DFT results

Within DD-r2SCAN, a pair made of aluminum substituting for yttrium and nitrogen substituting for oxygen in cubic yttrium sesquioxide (ground-state structure at each charge state q) (remark: not checked against measurements) is found to have a transition level above valence band (0/-1) of 3.66 eV, a pressure coefficient of the transition level's height above the valence band (0/-1) of 2 meV/GPa and a pressure coefficient of the transition level's depth below the conduction band (0/-1) of 28 meV/GPa. Within r2SCAN+rVV10, a ferroelectric Pca2_1 Hf0.5Zr0.5O2(001) film sandwiched between O-terminated RuO2(100) electrodes under short-circuit conditions (8 cation planes thick, ordered alloy, rutile RuO2 strained to fit the film, abrupt single-domain model, polarization counted from cubic fluorite, with 1 O removed for each outermost cation at its top interface, polarized away from the top interface) (remark: not checked against measurements; an electrode reconstructed; an energy is sensitive to spin; the reference film became distorted at an interface; includes any change in the interface's reconstruction) is found to have an energy change from the stoichiometric interface (relative to O2 at 0 K, uncorrected) of 2.75 eV per O removed. Within HSE, a pair made of fluorine substituting for oxygen and a vacant gallium site in monoclinic gallium sesquioxide (with the Ga site 4-coordinated by O (⟨d⟩ = 1.84 Å) and the O site 3-coordinated by Ga (⟨d⟩ = 1.91 Å), net spin moment 3 μ_B at q = +1, 2 μ_B at q = 0, q = 0 metastable) (remark: the spin is unsure; such values missed their lab check) is found to have an emission width at 0 K (electron capture at charge +1) of 0.55 eV. Within r2SCAN with half a core hole, an O atom (neighbours Ga at 1.90 Å (which has 4 O), Zn at 2.00 Å (4 O), Zn at 2.08 Å (4 O), In at 2.45 Å (6 O), Zn at 2.50 Å (5 O)) in In-Ga-Zn oxide (amorphous, 2:1:3 metal atomic ratio) (non-defective cell, melt-quench realization 4, spectrum broadened by 1 eV, photon energies calibrated using the experimental ZnO peak) (remark: such values missed their lab check; a learned potential made the glass) is found to have an onset of the O K-edge absorption (where the cross-section reaches 0.25 Mb) of 532.29 eV, a centroid of the O K-edge absorption (over 528 to 548 eV) of 538.42 eV, a peak energy of the O K-edge absorption (1st of 2 peaks) of 535.0 eV and a peak energy of the O K-edge absorption (2nd of 2 peaks) of 537.5 eV. A pair made of tin at a substitutional site and a lithium interstitial defect in germanium (using measured cell parameters, net charge +1) was studied in r²SCAN, where its Bader charge of Ge (mean over 2 atoms 2.2 Å from the defect's centre) equals -0.23 e, its Bader charge of Ge (mean over 4 atoms 3.2 Å from the defect's centre) equals -0.06 e, its Bader charge of Ge (mean over 4 atoms 3.6 Å from the defect's centre) equals -0.12 e, its Bader charge of Ge (one atom 4.3 Å from the defect's centre) equals -0.06 e, its Bader charge of Ge (mean over 3 atoms 5.1 Å from the defect's centre) equals 0.01 e and its Bader charge of Ge (one atom 5.9 Å from the defect's centre) equals 0.03 e. Within HSE06 ΔSCF on r2SCAN+rVV10 geometries, an O atom (in a molecule with no bond to the surface; bonded to C; accepting 2 H bonds from O) of intact adsorbed acetone on Si(100)-(2×1), with one OH and one H on each dimer, and every OH on the same side of the row (coverage 0.85 per nm²) (remark: not checked against measurements; the surface is metastable, as it has a lower form; at best metastable, as a reacted form is lower; less sure, as electrons probably drifted into a level that the hole pulls down; a charge-transfer final state, so the main line may lie higher) is found to have a core-level O 1s binding-energy shift (relative to O bonded to C in gaseous acetone) of -0.46 eV. Within r2SCAN ΔSCF on r2SCAN+rVV10 geometries, an O atom (in C5MoO5; bonded to C; one of 5 alike) of reacted Mo(CO)6 (split into C5MoO5 (on Ge and Si) and CO (on Si)) on bare Si0.5Ge0.5(100), with buckled dimers (p(2×2)) (coverage 0.82 per nm²) (remark: its lab check passed, but had no case like this; one random arrangement of the alloy; other products may be lower; less sure, as electrons probably drifted into a level that the hole pulls down) is found to have a core-level O 1s binding energy (from the vacuum level of the adsorbate-free surface, calibrated to one measured line) of 537.91 eV. N on O's site next to Si on Al's site in theta-Al2O3 (space group C2/m) (charge 0, at a 4-fold site of O, Cs symmetry) was studied in PBEsol at r2SCAN's lattice, where its bond length N-Si (at the defect) equals 1.679 Å. the polar Pca2₁ phase of ZrO2 with 12.5 cat.% Gd and compensating vacancies on 3.12% of O sites ((001) film, +2% biaxial strain, Zr28Gd4O62 SQS cell, single domain, axis 1 = long axis, axis 3 ∥ P (fluorite reference)) was studied in LDA (remark: not checked against measurements; a more distorted form of the stress-free polar phase is lower), where its piezoelectric constant e33 equals -1.86 C/m², its piezoelectric constant e31 equals -1.03 C/m², its piezoelectric constant e32 equals -1.21 C/m², its piezoelectric constant e15 equals -0.13 C/m² and its piezoelectric constant e24 equals 0.69 C/m². Within HSE, a pair made of a hydrogen interstitial defect and a hydrogen interstitial defect in zircon-type ZrSiO4 (charge -1, spin 1/2, about C1 symmetry, nucleus: O with 1 Si at 1.61 Å and 2 Zr at 2.18 to 2.19 Å, 2.19 Å from the atom with the most spin) (remark: this charge is never the stable one) is found to have a net p spin on the atom (in its PAW sphere) of 0.002 electrons. The Ti-O pair (Ti on Nb's site and interstitial O) in Nb (space group Im-3m) (108-site supercell, 2.15 Å apart, sharing 4 host neighbours, O beside 5 Nb) was studied in RPBE on rescaled r2SCAN geometries (remark: not checked against measurements), where its binding energy (positive if they attract) equals 0.205 eV. Within transition-state theory with Eckart tunneling on r2SCAN-D4//ωB97X-D3(BJ), the gas-phase formation of AlH3 and CH4 from AlH2(CH3) and H2 by protonolysis (remark: the same calculation in ωB97M-V missed its lab check on rates) is found to have a log10 of the rate constant in cm³ molecule⁻¹ s⁻¹ (100 °C, high-pressure limit) of -24.4, a log10 of the rate constant in cm³ molecule⁻¹ s⁻¹ (200 °C, high-pressure limit) of -22.0, a log10 of the rate constant in cm³ molecule⁻¹ s⁻¹ (300 °C, high-pressure limit) of -20.3 and a log10 of the rate constant in cm³ molecule⁻¹ s⁻¹ (400 °C, high-pressure limit) of -19.1. near-interface N_O plus H in an a-SiO2/a-InGaZnO4 stack (1.3 Å into the a-InGaZnO4 from interface 1) was studied in HSE (remark: one site in one model; the passivant doesn't stay bonded at the defect; its depth differs with its charge; this method missed its lab check), where its isotropic N-14 hyperfine coupling of the atom with the most spin (charge state +1) equals 36.2 MHz. Within LAK on r2SCAN geometries, an O atom (bonded to 3 In and 1 Ga; 3.85 Å from the defect) at an O vacancy (charge 0; the missing O was bonded to 1 In and 2 Zn; nearest metals Zn at 1.6 Å, In at 1.6 Å, Zn at 1.9 Å, Ga at 3.4 Å and Ga at 3.6 Å) in In-Ga-Zn oxide (amorphous, 1:2:1 metal atomic ratio) (remark: such values missed their lab check; a learned potential made the glass) is found to have a quadrupole coupling C_Q of ¹⁷O of 2.37 MHz. Ni–ligand bond scission in Ni(CH3C(CH2)CH3)* forming Ni* and CH3C(CH2)CH3* on NiAl(100) with Al termination was studied in r2SCAN+rVV10//rev-vdW-DF2 (remark: the same calculation in rev-vdW-DF2 missed its lab check; the barrier may be too low, as DFT didn't follow the whole path), where its activation barrier from the adsorbed reactant equals 0.94 eV. boron at the coincidence-lattice interface of rhodium (111) with the (0001) face of β-phase Si3N4 (1.56 nm² of interface per solute atom, surface cell ratio 25:3, relative rotation 30°, residual Si3N4 strain 2% / 2%) was studied in GGA-PBEsol (remark: the same calculation in r2SCAN missed its lab check; an idealized interface, with no sites tried inside the Si3N4; the fracture surfaces are metastable; includes a transfer of charge that parted faces wouldn't have), where its Rice-Wang change in the work of separation per solute atom (negative if embrittling) (solute on the Si3N4 fracture surface) equals 0.33 eV. The band of the Si-O stretch of OH bonded to Hf and Si (one mode per cell) at the reacting site after the step O-HfCl3* + O → O-HfOCl2* + Cl (earlier: HfCl4 binds at O-H and loses Cl as HCl) on α-cristobalite SiO2(101) surface with 4.9 single silanol groups per nm² (slab model with a cell area of 1.6 nm²) was studied in r2SCAN+rVV10 (remark: not checked against measurements; the product may have lower forms), where its infrared intensity (per cell, field normal to the surface) equals 51 km/mol. water-induced Ge–O bond scission in the SiGe-oxide model cluster Ge(OH)F2-OSiH3 in aqueous media (3 further explicit waters, in pure water, a second alternative to the lowest path found, associative path) was studied in ωB97M-V/C-PCM//B3LYP-D4 (remark: this method missed its lab check; rough, as a constrained structure stands in for a saddle), where its Gibbs energy barrier at 25 °C (largest rise from the reactants or any minimum reached first) equals 25.4 kJ/mol. The reaction S-H* + WF6 → S-WF5* + HF (first ligand exchange) on zinc-blende ZnS(110) covered with one H2S per outermost Zn, of which one third are split into SH and H (1.22 nm² simulation cell) was studied in transition-state theory on r2SCAN+rVV10 (remark: this method missed its lab check on barriers; the reference surface relaxed to a lower form), where its log10 of the rate of crossing the barrier in s⁻¹ (from the gas at 1 Torr, per free site, 100 °C) equals -7.6, its log10 of the rate of crossing the barrier in s⁻¹ (from the gas at 1 Torr, per free site, 200 °C) equals -5.8, its log10 of the rate of crossing the barrier in s⁻¹ (from the gas at 1 Torr, per free site, 300 °C) equals -4.7, its log10 of the rate of crossing the barrier in s⁻¹ (from the gas at 1 Torr, per free site, 400 °C) equals -3.9, its log10 of the rate constant of crossing the barrier in s⁻¹ (from the adsorbed state, 100 °C) equals 1.2 and its log10 of the rate constant of crossing the barrier in s⁻¹ (from the adsorbed state, 200 °C) equals 3.6. Within harmonic transition-state theory on RPBE//rev-vdW-DF2, the reaction Al(CH3CH(CH2)CH3)2Cl* → Al(CH3CH(CH2)CH3)2* + Cl* on Al-terminated D023-ZrAl3(110) is found to have a log10 of the forward rate constant in s⁻¹ (200 °C) of 12.2, a log10 of the forward rate constant in s⁻¹ (300 °C) of 12.3, a log10 of the forward rate constant in s⁻¹ (400 °C) of 12.4, a log10 of the backward rate constant in s⁻¹ (300 °C, per site at unit coverages) of 9.6 and a log10 of the reaction probability per collision from the gas (300 °C) of -5.7. Within r²SCAN, an O atom (bonded to 2 In, 1 Ga and 1 Zn; 3.42 Å from the defect) at an O vacancy with one H 3.9 Å away (charge +1; as H on metal; the missing O was bonded to 1 In and 3 Zn; the metals nearest to the vacant site are Zn at 2.0 Å, Zn at 2.1 Å, Zn at 2.4 Å, In at 2.5 Å and In at 3.0 Å) in amorphous In-Ga-Zn oxide (In:Ga:Zn = 3:1:1) (remark: not checked against measurements; a learned potential made the glass; without the cell's charged background, about 0.2 eV higher per unit of positive charge; with the core hole its sign may differ) is found to have an initial-state O 1s binding-energy shift (relative to its element's mean in the defect-free film) of -0.13 eV and an initial-state O 1s binding-energy shift (relative to the same atom without the defect) of -0.07 eV. Within r2SCAN on HSE06 geometries, La on Hf's site next to Si on Hf's site in HfO2 (space group Pca21) (charge 0, spin 1/2, about C1 symmetry, nucleus: O with 3 Hf at 2.06 to 2.12 Å, 2.56 Å from the atom with the most spin) (remark: a lower, rearranged state exists; the electron may be partly the host's own) is found to have a quadrupole coupling eQVzz/h of ¹⁷O of 1.39 MHz and a net spin on the atom (in its Voronoi cell) of 0.061 electrons. Within r²SCAN, platinum impurity atoms dissolved in cubic ruthenium monosilicide (space group Pm-3m) (chemical potentials bounded by the elemental phases or spontaneous vacancy formation, competing compounds not considered) (remark: this method missed its lab check; this route is in doubt) is found to have an equilibrium activation energy of diffusion by Si vacancies, from its most stable site (Ru-rich) of 4.19 eV and an equilibrium activation energy of diffusion by Si vacancies, from its most stable site (Si-rich) of 5.00 eV. An O atom (bonded to 2 In and 1 Zn; to 3 In and 1 Zn without the defect; 2.86 Å from the defect) at an O vacancy (charge +2; the missing O was bonded to 3 In; nearest metals In at 2.0 Å, In at 2.3 Å, Zn at 3.3 Å, In at 3.3 Å and In at 3.6 Å) in amorphous In-Zn oxide (In:Zn = 2:1) was studied in HSE06 on r2SCAN geometries (remark: such values missed their lab check; a learned potential made the glass; the structure isn't a minimum in HSE06; includes a lasting rearrangement of the glass; the sign means little, as η is near 1), where its quadrupole coupling C_Q of ¹⁷O equals 3.73 MHz. An In atom (with a share of the trapped electrons; neighbours O at 2.20, 2.27, 2.37 and 2.40 Å; nearest metal Ga at 3.19 Å; 1.95 Å from the defect) at an O vacancy (charge 0; the missing O was bonded to 2 In and 2 Ga; nearest metals In at 2.0 Å, Ga at 2.0 Å, Ga at 2.4 Å, In at 2.9 Å and In at 3.4 Å) in amorphous In-Ga-O with In:Ga = 1:1 was studied in LAK ΔSCF on r2SCAN geometries (remark: not checked against measurements; a learned potential made the glass), where its core-level In 3d binding-energy shift (relative to its element's mean in the defect-free film) equals -0.50 eV. Within r2SCAN+rVV10 with HSE06 band edges, interstitial O in BiSbTe3 (space group P2/m) (an ordered alloy, in the growth that favours it most, with chemical potentials relative to the elements of -2.2 eV for O) (remark: an unsure finite-size correction; a lower state may be missing; not checked against measurements) is found to have a formation energy with Fermi level at valence band top (charge 0) of 1.48 eV, a formation energy with Fermi level at valence band top (charge -2) of 2.01 eV and a formation energy with Fermi level in mid gap of 1.40 eV. The substitutional-interstitial Mn-C pair (Mn on the Co site) in cubic cobalt metal (space group Fm-3m) (separated by 3.06 Å, 3 host atoms adjacent to both, 6 Co around C, 108-site supercell) was studied in r²SCAN, where its change in the relaxation volume on pairing equals 0.2 Å³, its largest displacement of a host atom equals 0.11 Å, its Bader charge of Mn equals 0.53 e, its shortest Mn-Co distance equals 2.52 Å, its displacement of Mn off the lattice site equals 0.02 Å and its Bader charge of C equals -0.96 e. Within PBEsol ΔSCF on HSE06 geometries, a Hf atom (bonded to 5 O at 2.00 to 2.11 Å; 2.1 Å from the defect's centre; 3.8 Å into the amorphous Hf0.5Zr0.5O2 from the SiO2/Hf0.5Zr0.5O2 interface nearest the channel's lower face) at an O vacancy (charge 0; 2.8 Å into the amorphous Hf0.5Zr0.5O2 from the SiO2/Hf0.5Zr0.5O2 interface nearest the channel's lower face) in a stack of Hf0.5Zr0.5O2/SiO2 on a (001)-oriented silicon substrate (remark: atoms' shifts narrowly missed their lab check; one small model of the interface; without the defect, a final state kept from drawing electrons into an empty level; a final state kept from drawing electrons into an empty level; the frozen core made Hf's shifts 21% too large in test molecules) is found to have a core-level Hf 4f binding-energy shift (relative to the same atom without the defect) of -0.30 eV, an initial-state part of the Hf 4f shift (relative to the same atom without the defect) of -0.05 eV and a final-state (screening) part of the Hf 4f shift (relative to the same atom without the defect) of -0.25 eV. An In atom (with a share of the trapped electrons; neighbours O at 2.06, 2.13 and 2.15 Å; nearest metal In at 2.73 Å; 2.67 Å from the defect) at interstitial H (charge -1; as a hydroxyl; nearest metals Zn at 2.6 Å, In at 2.7 Å, Ga at 2.8 Å, Zn at 2.8 Å and In at 2.8 Å) in In-Ga-Zn oxide (amorphous, 5:1:6 metal atomic ratio) was studied in r²SCAN (remark: not checked against measurements; a learned potential made the glass; it may ionize in a larger cell; metals trap two of the electrons, and in HSE06 such forms are almost never as stable as charge +1; without the cell's charged background, about 0.2 eV higher per unit of positive charge; with the core hole its sign may differ), where its initial-state In 1s binding-energy shift (relative to its element's mean in the defect-free film) equals -0.01 eV and its initial-state In 1s binding-energy shift (relative to the same atom without the defect) equals -0.31 eV. The band of the umbrella of CH3 bonded to N (mixed with the antisymmetric deformation of CH3 bonded to N; 6 modes per cell) at the reacting site after the step N-H* + Hf(NMe2)4 → N-Hf(NMe2)3* + HNMe2 on AlN(10-10), with one NH2 on each top Al and one H on each top N (0.9 nm² cell) was studied in r2SCAN+rVV10 (remark: not checked against measurements; noisy force constants; the product may have lower forms), where its infrared intensity (per cell, field normal to the surface) equals 1.1 km/mol. a single W adatom on Cu(111) with Ir in a quarter of its top layer was studied in GGA-PBEsol (remark: the same calculation in r2SCAN+rVV10 missed its lab check on metal adatoms; the adatom is metastable, as it's lower once it enters or rearranges the surface; the added element's arrangement is assumed), where its adsorption energy from the free atom (negative if bound) equals -5.288 eV. Within r²SCAN, an O vacancy in the near-interface region of crystalline monoclinic HfO2(001) on amorphous SiO2 (distance to interface 1 = 5.9 Å, in m-HfO2) (remark: one site in one model; one charge is only metastable; the same calculation in HSE06 missed its lab check) is found to have a transition level above valence band of monoclinic HfO2 (-1/-2) of 4.73 eV.